compound  symmetry  case  method  surface energy [J/m2]
In4PAs3  R-3m  (11-20) surface, 5.9 Å film  r2SCAN  0.7
ZrCuAl (11-20) surface  P-6m2  film 4.2 angstroms in thickness  PET-MAD-S 1.6 (machine-learned potential)  1.8